Task: estimate the PBEsol result for the (11-20) Cu4GaTe5 surface [R3m, no. 160] (4.2 Å thick film).
Answer: work function Φ 5.24 eV

Q: What does HSE03 give for the (010) surface of SnGe2SeTe2 [Cm] (8.4 Å film) (remark: doubtful: the k-mesh, or the interpolation on it, may be too coarse)?
A: The calculated E_gap is 0.56 eV.

Task: estimate the SCAN+rVV10 result for Au_Rh in Y4RhAl [F-43m, no. 216] (1 out of 4).
Answer: DOS near EF (about ±0.4 eV) 0.843 states/eV per atom

Q: What does rev-vdW-DF2 give for a sheet of TiSn2S6?
A: The calculated largest gap near EF is 0.484 eV and the calculated highest occupied to lowest unoccupied eigenvalue gap is 0.484 eV.